compound & space group & case & theory & remark & result \\
\hline
orthorhombic CoNi3Si4 & Pmc2_1 & (001) plane strained biaxially by +0.8% & PBE & - & maximum distance from Si to its first-shell neighbors 2.649 angstrom; perpendicular strain ε⊥ along the (001) normal -0.783 % \\
monoclinic IrCoGeSi & P2_1 & (001) plane strained biaxially by +3% & PBE & - & volume per atom 13 Å³ per atom \\
trigonal Ga3Ni2 & P-3m1 & keeping the Al3Ni2 lattice & PBE & - & mean density of states in a window of roughly ±0.2 eV centred on EF 0.284 states/eV per atom; direction-averaged Drude plasma frequency 5.380 eV; basal-plane Drude plasma energy ħω_p 5.786 eV; c-axis unscreened plasma energy 4.455 eV; directionally averaged resistivity–mean free path product 13.15 10⁻¹⁶ Ω m²; ρλ perpendicular to the c-axis 11.54 10⁻¹⁶ Ω m² \\
tetragonal KScZr2O6 & P4/mmm & - & MACE-MPA-0 (machine-learned potential) & without LO-TO splitting & highest phonon wavenumber at q = 0 (without LO–TO splitting) 827 cm-1 \\